N at the coincidence interface of Ir(111) with N-terminated WC-type TaN(0001), solute coverage 1 atom per 1.02 nm², 16:13 coincidence cell, 13.9° rotation, TaN strained 2.7% and 2.7% / r²SCAN (remark: not checked against measurements; an idealized interface, with no sites tried inside the TaN; the fracture surfaces are metastable) / free-surface segregation energy from an interstitial site in bulk Ir (negative if bound) (solute on the Ir fracture surface): -3.83 eV
gas-phase reaction In(allyl)Cl2 → InCl2 + allyl / ωB97M(2)//PBE0-D3(BJ) (remark: not checked against measurements) / bond dissociation enthalpy at 298 K: 199.9 kJ/mol
single Ru adatom on Co(0001) with Ag in a quarter of its top layer / RPBE (remark: the added element's arrangement is assumed) / energy change on exchange with a surface atom: -1.435 eV
TaI$_4$(ads) → TaI$_3$(ads) + I(ads) on Al-terminated Al$_3$Ta(110) / RPBE//rev-vdW-DF2 / activation barrier from the adsorbed reactant: 0.10 eV
HfO$_2$($\bar{1}$11) (monoclinic, hydroxylated, 2.3 terminal OH nm⁻² + 2.3 bridging OH nm⁻²), Hf atom (in Br3Hf; bonded to 3 Br, and to 3 O of the surface) of reacted HfBr4 (split into Br3Hf (on Hf and O) and Br (on Hf)), surface coverage 0.76 nm⁻² / r2SCAN+rVV10 (remark: other products may be lower) / shortest bond length Hf-Br: 2.50 Å / longest bond length Hf-Br: 2.70 Å / shortest bond length Hf-O (to the surface): 1.98 Å / longest bond length Hf-O (to the surface): 2.24 Å / height above the adsorbate-free surface's top heavy atom: 0.7 Å
initially clean InP(110) after adsorption of 10.9 F atoms per nm², removal of one surface atom as PF3(g), 1.47 nm² surface cell / RPBE//r2SCAN+rVV10 (remark: not checked against measurements; a rebuilt layer, which a real surface needn't reach; an upper bound) / removal energy (at the easiest site found, with any ligands taken from the surface): 0.47 eV
gaseous GaCl(OH), name: chloro(hydroxo)gallium / ωB97X-D3(BJ) / Hirshfeld charge on the Ga atom: 0.44 e / Hirshfeld charge on the Cl atom: -0.22 e / Hirshfeld charge on the hydroxo ligand: -0.22 e / Hirshfeld spin population on the Ga atom: 0.71 / Hirshfeld spin population on the Cl atom: 0.14 / Hirshfeld spin population on the hydroxo ligand: 0.15
bare NiAl(110), reaction [C6H6N]* + HfCl4 → Cl* + [C6H6N]HfCl3 at a full inhibitor layer of aniline (bound by aniline → C6H6N* + ½ H2; 4.3 per nm²), less one molecule per cell,, 0.92 nm² cell, gas at 10 Pa / transition-state theory on r2SCAN+rVV10 (remark: not checked against measurements; from a constrained structure, not a true saddle; with estimated vibrations) / Arrhenius activation energy of the reaction from the adsorbed state (250 °C): 0.53 eV / log10 of the prefactor of the reaction from the adsorbed state in s⁻¹ (250 °C): 13.1 / log10 of the rate constant of the reaction from the adsorbed state in s⁻¹ (250 °C): 8.0 / log10 of the reverse rate constant in s⁻¹ (250 °C): 6.6 / log10 of the reaction probability per collision (250 °C): -3.3
gaseous CHFBr⁻, singlet, anion of: bromofluoromethyl radical / ωB97X-D3(BJ) / zero-point energy: 0.419 eV
wurtzite GaN, complex of a substitutional Fe impurity at the Ga site and a H interstitial, charge +1, spin 5/2, about C3v symmetry, nucleus: Ga with 4 N at 1.90 to 2.01 Å and 1 Fe at 2.65 Å, 2.65 Å from the atom with the most spin, mean of 3 alike / HSE06 / net spin on the atom (in its Voronoi cell): 0.001 electrons / net p spin on the atom (in its PAW sphere): -0.004 electrons / net d spin on the atom (in its PAW sphere): 0.007 electrons
8-formula-unit perovskite CaTiO$_3$ cell containing 2 H in interstitial positions and 1 vacant Ca site, most favorable arrangement found, cell and ions relaxed, space group P1, pseudo-cubic axes with a ≤ b ≤ c, monodomain fixed-strain response at 0 K / LDA (remark: the same calculation in r2SCAN+rVV10 missed its lab check; the cell is polar, so this may be a frozen ferroelectric's response; r2SCAN+rVV10 overestimates undoped CaTiO3's permittivity) / lowest principal static permittivity: 44.8 / middle principal static permittivity: 77.8 / highest principal static permittivity: 140
SiHCl3 adsorbed on bare θ-TaN(0001), ending in Ta, coverage 1.12 per nm², intact / vdW-DF2 (remark: the same calculation in r2SCAN+rVV10 missed its lab check; the surface is metastable, as it has a lower form; at best metastable, as a reacted form is lower in r2SCAN+rVV10) / adsorption energy (negative if bound): -0.33 eV
polar o-Hf$_{0.5}$Zr$_{0.5}$O$_2$ with 3.12% of the cations replaced by Te, no applied stress, one quasirandom Zr$_{16}$Hf$_{15}$TeO$_{64}$ supercell, single-domain homogeneous reversal by way of the T phase (P4_2/nmc) / r2SCAN+rVV10 / mean travel of the anions relative to the cations: 0.567 Å / effective charge of an anion over its travel: -1.92 e
bcc W(110) / D513 Ni2Al3(11-20) junction, lower crystal first, 9:2 ratio of surface cells, max. strain 1.6%, 12° between close-packed directions of adjacent crystals / r²SCAN (remark: an idealized interface) / net Bader charge per area of the lower W: -2.8 e/nm² / net Bader charge per area of the upper Ni2Al3: 2.8 e/nm²
reaction GeCl(OH)$_3$(g) + e⁻ → GeCl(OH)$_2$(g) + OH⁻(g) / B2GP-PLYP-D3(BJ)//ωB97X-D3(BJ) (remark: not checked against measurements) / thermochemical threshold energy at 0 K: 2.61 eV
NiSi(011) surface (No. 62), outer planes as cut: Ni2/Ni2/Si2/Si2 at depths of 0.0/0.4/1.1/2.1 Å, axes: 5.2 × 3.4 × 5.6 Å / optB88-vdW//rev-vdW-DF2 (remark: not checked against measurements) / surface energy (at mid-range chemical potentials): 2.6 J/m²